Calculations on LiRhIn2 in Fm-3m, cubic ((001) top surface, current in that plane and perpendicular to [110], single crystal with fully diffuse surfaces) with r2SCAN + a Boltzmann size-effect model (remark: not checked against measurements; its bulk resistivity comes from a calculation that missed its lab check) yield a resistivity of a 5 nm wide square wire at 295 K of 28.2 μΩ·cm, a resistivity of a 10 nm wide square wire at 295 K of 18.0 μΩ·cm and a resistivity of a 20 nm wide square wire at 295 K of 13.0 μΩ·cm.